Computed values

DFT-HSE06 gives alpha-lanthanum sesquisulfide a computed VBM–CBM gap of 1.73 eV. In the lab, La2S3 (phase not stated) shows a band gap of 2.77 eV.

DFT-HSE06 gives Zn3FeTa2N6 in P2_1, #4 a computed VBM–CBM gap of 2.25 eV.

r2SCAN+U+rVV10 predicts that Cs2Sc2Ti3O10 in C2/c has a computed VBM–CBM gap of 3.00 eV.

DFT-r2SCAN predicts that HfZr3Sn4O12 in Pc, #7 has a computed VBM–CBM gap of 1.47 eV.